Within r2SCAN+rVV10 with HSE06 band edges, cubic CoAl2O4 (111) deposited on hexagonal MoSe2 (0001) is found to have a barrier height for holes going from the film to the substrate of -1.53 eV and a barrier height for electrons going from the substrate to the film of 2.16 eV.
cubic SrF2 (111) deposited on trigonal SrMg2N2 (0001) was studied in r2SCAN+rVV10 with HSE06 band edges, where its barrier height for holes going from the film to the substrate equals -6.40 eV and its barrier height for electrons going from the substrate to the film equals -0.276 eV.
bixbyite Gd2O3 (110) deposited on tetragonal Ga2AsP (112) [zincblende (110)] was studied in r2SCAN+rVV10 with HSE06 band edges (remark: 4f levels left out), where its barrier height for holes going from the film to the substrate equals -3.15 eV and its barrier height for electrons going from the substrate to the film equals 0.486 eV.
Fm-3m SrO(100) on Ia-3 Lu2O3(100) was studied in r2SCAN+rVV10 with HSE06 band edges, where its barrier height for holes going from the film to the substrate equals 0.894 eV and its barrier height for electrons going from the substrate to the film equals -0.0473 eV.
Within r2SCAN+rVV10 with HSE06 band edges, trigonal CaMg2N2 (10-11) deposited on cubic YN (100) is found to have a barrier height for holes going from the film to the substrate of -0.337 eV and a barrier height for electrons going from the substrate to the film of 1.90 eV.
Within r2SCAN+rVV10 with HSE06 band edges, cubic ZnTe (110) deposited on pyrochlore Gd2Ti2O7 (110) (remark: 4f levels left out) is found to have a barrier height for holes going from the film to the substrate of 2.99 eV and a barrier height for electrons going from the substrate to the film of 0.533 eV.
Within r2SCAN+rVV10 with HSE06 band edges, Cmcm CaSO4(010) on P43212 ZnP2(001) is found to have a barrier height for holes going from the film to the substrate of -3.58 eV and a barrier height for electrons going from the substrate to the film of 2.51 eV.
Within r2SCAN+rVV10 with HSE06 band edges, orthorhombic SrZrO3 (001) deposited on orthorhombic CaZrO3 (001), lattice match 3 is found to have a barrier height for holes going from the film to the substrate of -0.0196 eV and a barrier height for electrons going from the substrate to the film of -0.349 eV.
cubic SrO (100) deposited on trigonal La2O3 (01-11) was studied in r2SCAN+rVV10 with HSE06 band edges, where its barrier height for holes going from the film to the substrate equals 0.280 eV and its barrier height for electrons going from the substrate to the film equals -0.219 eV.
cubic CuCl (110) deposited on cubic Si (110) was studied in r2SCAN+rVV10 with HSE06 band edges, where its barrier height for holes going from the film to the substrate equals -0.532 eV and its barrier height for electrons going from the substrate to the film equals 0.716 eV.
Within r2SCAN+rVV10 with HSE06 band edges, cubic SrF2 (110) deposited on cubic ThO2 (110), lattice match 2 is found to have a barrier height for holes going from the film to the substrate of -3.06 eV and a barrier height for electrons going from the substrate to the film of -0.0240 eV.
tetragonal GeO2 (100) deposited on chalcopyrite AgAlTe2 (110) was studied in r2SCAN+rVV10 with HSE06 band edges, where its barrier height for holes going from the film to the substrate equals -3.12 eV and its barrier height for electrons going from the substrate to the film equals -1.33 eV.